Calculated properties

The (010) surface of monoclinic Ti3In2Se6 (C2/m, no. 12) (16.0 Å thick film) was studied in GAM (remark: doubtful: it includes the strain energy of another functional's geometry), where its E_surf equals 0.2 J/m^2. Within HISS, the (001) surface of monoclinic YAu4 (C2/m, no. 12) (9.4 Å thick film) is found to have a density of states within about 0.2 eV of the Fermi energy of 0.294 states/eV per atom. Within r2SCAN+D3(BJ), an atomically thin sheet of triclinic Bi4Sb2S2Te7 (P1, no. 1) (2 layers thick) (remark: doubtful) is found to have an E_vac − E_CBM of 4.8 eV. Within DFT (r2SCAN), a cobalt atom occupying an iridium lattice site in monoclinic LaIrO4 (P21/c, no. 14) (site fraction 1/4) is found to have a net spin magnetic moment per cell of 0.018 Bohr magnetons and a largest atomic spin magnetic moment of 2.735 Bohr magnetons.